Compound; System; Functional; Remark; ε(+1/0) − E_VBM of bixbyite In2O3 [eV]
iron in place of indium plus added hydrogen close to where amorphous Al2O3 meets the (001) surface of bixbyite-phase In2O3; 3.7 Å past interface 1 into the bixbyite In2O3; HSE; "one site in one model; one charge is only metastable; this method missed its lab check"; 2.76